{"compound": "gaseous CH2ClBr⁻", "system": "doublet, in loosely held pieces, anion of: bromochloromethane", "method": "ωB97X-D3(BJ)", "ZPE [eV]": 0.637, "ω_min (harmonic) [cm-1]": 39, "highest normal-mode frequency (harmonic) [cm-1]": 3304}